Calculated properties

B3LYP-D4/C-PCM predicts that the first transition state in the aqueous cleavage of the Si-H bond of Si(SiH3)3-H (a cluster model of silicon) by OH⁻ (6 further explicit waters, etchant at 1 mol/L, associative path; at this point: Si-O forms) has a d(Si–H) for the bond to the leaving group of 1.544 angstrom, an imaginary frequency magnitude of 112 cm⁻¹, a forming Si–O bond distance of 2.320 angstrom and an angle of the bond being formed to the leaving-group bond of 178 °. PBEsol ΔSCF on r2SCAN+rVV10 geometries gives an N atom (in H3N2; bonded to H and N, and to 2 Cu of the surface) of the adsorbed product of the step N2H4 → NHNH2* + H* (N2H4 dissociates at a bond to H) on bare Cu(100) (coverage 0.99 per nm²) (remark: the product may have lower forms) an E_B(N 1s) (E_F = 0, calibrated to one experimental line) of 398.86 eV. r²SCAN gives zirconium at the Σ3 (111)[1-10] symmetric tilt grain boundary in fcc rhodium (1 solute atom per 0.75 nm²) (remark: only its sign was checked against measurements; the host has moments that may be an artifact) a ΔW_sep per solute atom (Rice-Wang), solute at the most stable site of either fracture surface, negative for embrittlement of -0.31 eV and a Δ(2γ_int), solute at its most stable site on either fracture surface of -0.07 J m-2. r2SCAN+rVV10 predicts that HfO2 (polar orthorhombic Pca2₁) doped with In on 6.25% of the cation sublattice and charge-balanced by vacancies on 1.56% of O sites ((111)-oriented film at 0% epitaxial strain, biaxial, one Hf30In2O63 special quasirandom structure, uniform switching through the Pbcm phase, oxygen ions passing through the cation planes) (remark: not checked against measurements) has a transition-state energy for polarization switching, relative to the initial polar state of 183.5 meV per formula unit, an energy offset of the reversed-polarization state from the starting state, without dopant migration of 11.9 meV per formula unit, a half of the polarisation reversal 2P_s along the c-axis of 68.2 μC/cm2 and an OOP spontaneous polarization of 39.8 μC/cm2. transition-state theory on ωB97M-V//r2SCAN+rVV10 with a CCSD(T) cluster correction predicts that the reaction H2O(g) → OH* + H* (dissociative adsorption) at the two atoms of one dimer (bare C and bare C) on diamond(001) (2×1), H-covered apart from the site (lateral cell area of 1.01 nm²) (remark: r2SCAN+rVV10 missed its lab check on barriers) has a log10 of the gas-surface reaction rate in s⁻¹ per free site at a reactant gas pressure of 1 Torr and 700 °C of -2.6, a log10 of the gas-surface reaction rate in s⁻¹ per free site at a reactant gas pressure of 1 Torr and 900 °C of -1.7 and a log10 of the gas-surface reaction rate in s⁻¹ per free site at a reactant gas pressure of 1 Torr and 1100 °C of -1.0. r²SCAN predicts that the recoil ejection of AlO from the surface of O/Al(110) at a coverage of 4.4 atoms/nm² (outward-normal kick to the whole AlO group incl. shared ligands, 1 Al-Al, 3 Al-O and 1 O-Al bonds to the surface, Al 0.94 Å below the highest atom, 0.90 nm² cell, 0 K) (remark: this method missed its lab check on differences between elements' cohesive energies) has a neutral AlO removal energy at frozen geometry of 10.36 eV. r²SCAN predicts that a Sn-on-Zr substitution (Sn(Zr)) in monoclinic zirconium dioxide (total magnetization (μB): 1 for q = -1, 0 for q = -2) (remark: one charge is never the lowest (negative U); this method missed its lab check) has a (−/2−) charge transition level above the VBM of 3.49 eV and a (−/2−) charge transition level below the CBM of 0.66 eV. HSE06 (partly with r2SCAN force constants) + T-matrix and Boltzmann transport gives a Sc-on-Al substitution (Sc(Al)) in sapphire (aluminum oxide) (1×10²⁰ defects per cm³ in the -1 charge state, 1 unpaired spin each, without phonon-carrier scattering, isotropic average) (remark: the same calculation in r2SCAN missed its lab check on dopants that give free carriers; the defect's scattering is probably a little low; leaves out scattering by the defect's spin or reorientation) a lattice contribution to the thermal conductivity at 200 K of 48.7 W/(m K), a lattice contribution to the thermal conductivity at 400 K of 21.5 W/(m K) and a lattice contribution to the thermal conductivity at 600 K of 14.5 W/(m K). r²SCAN predicts that an In atom (bonded to 4 O; 3.99 Å from the defect) at an O vacancy (charge +2; the missing O was bonded to 3 In and 1 Ga; nearest metals In at 2.3 Å, Ga at 2.4 Å, In at 2.5 Å, In at 3.2 Å and Ga at 3.5 Å) in amorphous indium gallium oxide with an atomic In:Ga ratio of 2:1 (remark: such values missed their lab check, which had only other elements; a learned potential made the glass) has a ¹¹⁵In nuclear quadrupole coupling constant (C_Q) of -208 MHz and a quadrupolar asymmetry parameter η_Q of 0.83. rev-vdW-DF2//r2SCAN+rVV10 gives the etch step (*Ge)2GeBr2 + Br(g) → (*Ge)GeBr3 + *Ge• (Br• breaking the Ge-Ge back bond; once the site has reacted with 1 Br2) on mono-Br-terminated Ge(100)-(2×1) (one Br bonded to each dimer atom) (A = 1.28 nm² per surface cell) (remark: not checked against measurements; includes the strain of a crowded layer; one ligand starts as a bridge to another atom; other bonds change too; without the halogen atom's spin-orbit coupling) a best-site reaction energy, ΔE_r, with the separated reactants as the zero of energy of -1.40 eV. CCSD(T)//ωB97X-D3(BJ) predicts that the gas-phase ion-pair formation e⁻ + Mg(EtCp)(OH) → Mg(OH)⁺ + EtCp⁻ + e⁻ (remark: not checked against measurements) has a thermochemical reaction threshold ΔE(0 K) of 9.17 eV. optB88-vdW//rev-vdW-DF2 predicts that vtms adsorbed on Al/Cu-terminated η2-CuAl(001) (axes b < c < a) (vtms: vinyltrimethylsilane, SiC5H12) (remark: the same calculation in rev-vdW-DF2 missed its lab check) has an E_ads (negative if bound) of -1.82 eV and a formation energy relative to CH4(g), SiH4(g) and H2(g) of 1.26 eV. r²SCAN gives a Mn-on-Ni substitution (Mn(Ni)) in Ni3Si (trinickel silicide) (Pm-3m) (rich limits from the elemental reference phases or the onset of spontaneous vacancy formation, neglecting secondary compound phases) (remark: not checked against measurements) a defect formation energy of dissolved Mn, Ni-rich chemical potentials, bulk Mn reference of 0.10 eV and a defect formation energy of dissolved Mn, Si-rich chemical potentials, bulk Mn reference of -0.48 eV. HSE predicts that a Zr-on-Si substitution next to a N-on-O substitution (Zr(Si)–N(O)) in α-quartz silicon dioxide (charge-state-specific ground-state geometry) (remark: depends on the cell's size; energies and stresses disagree on it; not checked against measurements) has a dε(+2/+1)/dP, referenced to the VBM of 69 meV/GPa and a pressure dependence of the (+2/+1) level depth below E_C, d(E_C − E_T)/dP of 36 meV/GPa. transition-state theory with Eckart tunneling on CCSD(T)//ωB97X-D3(BJ) predicts that the metathesis reaction SnCl2 + SiH2I2 → SnClI + SiH2ClI in the gas phase (remark: not checked against measurements; its basis overbinds saddles with such heavy atoms, so the barrier is probably too low) has a log10(k_∞/cm³ molecule⁻¹ s⁻¹) at 100 °C of -20.6, a log10(k_∞/cm³ molecule⁻¹ s⁻¹) at 200 °C of -19.5, a log10(k_∞/cm³ molecule⁻¹ s⁻¹) at 300 °C of -18.8 and a log10(k_∞/cm³ molecule⁻¹ s⁻¹) at 400 °C of -18.2. PBEsol on r2SCAN geometries predicts that the recoil ejection of O from the surface of rearranged form of fluorinated β-Ga2O3(010), with terminal F and bridging F (outward normal impulse on the oxygen atom, bound to the surface via 3 gallium neighbors and recessed 1.75 Å from the highest atom, 1.37 nm² simulation cell at 0 K) (remark: not checked against measurements) has an unrelaxed binding energy of O (cost of removal as a neutral atom, all atoms fixed) of 8.09 eV. r2SCAN + one-dimensional multiphonon theory with HSE06 coupling predicts that a Mn-on-Ti substitution (Mn(Ti)) in rutile titania (P42/mnm) (total magnetization (μB): 4 for q = -1, 5 for q = -2) (remark: the carrier changes its orbital on the way; depends on the cell's size; the host also self-traps holes; from an extrapolated curve; other routes probably dominate; such values missed their lab check badly, and real capture can be far faster) has a hole capture cross section by direct multiphonon emission at room temperature for the defect in charge state -2 of 1.7e-22 cm². r2SCAN+rVV10 predicts that lone Bi atom on a substrate-free pristine 1T-ZrS2 single layer (at the lowest-energy site) has a perpendicular distance from the mid-plane of the sheet of 3.96 angstrom, a Bader effective charge of Bi, positive for electron loss of 0.57 e and a minimum Bi–S distance of 2.53 angstrom. r2SCAN ΔSCF on HSE06 geometries gives a Ga atom (bonded to 5 O at 1.81 to 2.09 Å; 2.5 Å from the defect's centre; 0.1 Å into the β-Ga2O3 from the interface) at interstitial H (charge +1; 0.1 Å into the amorphous Al2O3 from the interface) in a stack of a-Al2O3/β-Ga2O3(-201) (remark: atoms' shifts narrowly missed their lab check; one small model of the interface; the glass has partly ordered) a ΔE_B(Ga 2p) relative to the same atom in the defect-free system of 0.78 eV. HSE06 on r2SCAN geometries gives a Ga atom (bonded to 4 O; 3.93 Å from the defect) at an O vacancy holding two H (charge 0; as two H on metals; the missing O was bonded to 2 In and 2 Ga; nearest metals Ga at 2.2 Å, Ga at 2.2 Å, In at 2.3 Å, In at 2.8 Å and In at 3.4 Å) in amorphous indium gallium oxide with an atomic In:Ga ratio of 1:1 (remark: such values missed their lab check; a learned potential made the glass) a ⁷¹Ga quadrupole coupling C_Q (eQV_zz/h) of 10.4 MHz. LAK on r2SCAN geometries gives an O atom (bonded to 1 In, 1 Ga and 1 Zn; 3.35 Å from the defect) at interstitial H (charge -1; as a hydroxyl; nearest metals Ga at 2.4 Å, Zn at 2.6 Å, In at 3.0 Å, Ga at 3.1 Å and Ga at 3.5 Å) in a-In–Ga–Zn–O with cation ratio In:Ga:Zn = 1:2:1 (remark: such values missed their lab check; a learned potential made the glass; it may ionize in a larger cell; metals trap two of the electrons, and in HSE06 such forms are almost never as stable as charge +1) a ¹⁷O QCC (C_Q) of 3.39 MHz. HSE gives interstitial Br in zinc-blende ZnS (F-43m) (in the lowest form on its migration path) (remark: not checked against measurements) a min eig(P_ij), elastic dipole tensor, q = +1, E_F − E_VBM = 0 (positive for expansion) of 12.1 eV, an intermediate principal value of the elastic dipole tensor (positive = expansive) for charge state +1, Fermi level at the VBM of 14.8 eV and a maximum principal elastic dipole, charge +1, E_F − E_VBM = 0 (positive for expansion) of 22.3 eV. rev-vdW-DF2//r2SCAN+rVV10 gives initially bare Ru(10-10), after adsorbing 6.5 Cl per nm² (0.92 nm² cell) (remark: r2SCAN+rVV10 missed its lab check on level shifts; r2SCAN+rVV10's magnetism here may be an artefact) a work function of 5.16 eV and a work function change relative to the unmodified surface of 0.14 eV. GGA-PBEsol predicts that the Al interstitial (Al(i)) in tetragonal germania (charge state +3) has a distance between Al and its 2 nearest O neighbours of 1.77 angstrom, a longitudinal force constant Φ_L(Al–O) for the 2 O atoms nearest to Al of 15.1 eV/Å², an Al–O distance (3rd to 6th nearest O atoms) of 1.95 angstrom and a radial force constant per pair for the 3rd to 6th shortest Al–O distances of 2.5 eV/Å². ωB97M-V//ωB97X-D3(BJ) predicts that the gas-phase dissociative ionization e⁻ + Sb(NMe2)3 → Sb(NMe2)2 + NMe2⁺ (rearranged) + 2 e⁻ (remark: not checked against measurements) has a thermochemical reaction threshold ΔE(0 K) of 8.08 eV. HSE06 on r2SCAN geometries gives the S knock-on in WS2 (tungsten disulphide) (2H, 3-fold W-coordinated PKA, 150 atoms, T = 0 K, r2SCAN+rVV10 lattice constants, PKA direction [-1 0.24 0.76 0.03] at 38° to a bond, impact parameter 0.9 Å on the S atom 3.0 Å ahead, one run, E_PKA = 20.6 eV) (remark: not checked against measurements) a stored energy of the relaxed damage of 7.14 eV. optB88-vdW//rev-vdW-DF2 gives MoCl5 on Si-terminated Mo3Si(110) with 5.9 preadsorbed CH3 per nm² (lateral cell area: 1.35 nm²) (remark: the same calculation in rev-vdW-DF2 missed its lab check on clean surfaces; the layer rearranges into a higher form than its reference, and a lower one may exist; it may split as it lands) a change in adsorption energy relative to the clean surface (positive = weaker binding) of 1.32 eV. r²SCAN predicts that a P-on-N substitution next to a Ca-on-Ga substitution (P(N)–Ca(Ga)) in GaN (gallium(III) nitride) (M_tot = 0 μ_B at q = +3, M_tot = 1 μ_B at q = +2, metastable state at q = +2) (remark: it has rearranged away from the named sites; one charge is never the lowest (negative U); the same atoms are lower as another defect; one vibration describes it poorly; from an extrapolated curve; such barriers missed their lab check, and real ones can be far lower) has a classical barrier to electron trapping by the defect in charge state +3, from configuration-coordinate curves of 0.02 eV, a Marcus barrier height for electron trapping at the defect with charge +3 of 0.05 eV and a Marcus barrier for hole capture in charge state +2 of 0.43 eV. PW6B95-D3(BJ)//ωB97X-D3(BJ) gives the bimolecular oxidative-addition reaction between MoCl4(g) and GeH4(g) producing MoH(GeH3)Cl4(g) (remark: the same calculation in ωB97M-V missed its lab check on transition metals' reaction enthalpies) a reaction enthalpy ΔH_r (298 K) of 112.4 kJ/mol. HSE predicts that interstitial Cu in Si2N2O (Cmc21) (in the lowest form on its migration path) (remark: the supercell may bias an open shell's anisotropy; not checked against measurements) has a lowest eigenvalue of the elastic dipole tensor in charge state 0 (positive for lattice expansion) of 4.8 eV, a median of the three elastic dipole tensor eigenvalues for the defect with charge 0 (positive when the crystal tends to expand) of 4.9 eV and a largest principal value of the elastic dipole tensor in charge state 0 (positive for lattice expansion) of 5.8 eV. HSE predicts that O on N's site next to S on N's site in BN (F-43m) (charge +1, spin 1/2, about Cs symmetry) (remark: this charge is never the stable one) has a N↑ − N↓ summed over all B atoms of 0.74 electrons, a N↑ − N↓ summed over all N atoms of 0.12 electrons, a N↑ − N↓ summed over all O atoms of 0.08 electrons and a N↑ − N↓ summed over all S atoms of 0.06 electrons. CCSD(T)//ωB97X-D3(BJ) predicts that Rh(CO)2⁻ formation by dissociative electron capture on gas-phase Rh(allyl)(CO)2, with loss of neutral allyl (remark: not checked against measurements) has a thermochemical reaction threshold ΔE(0 K) of 1.26 eV.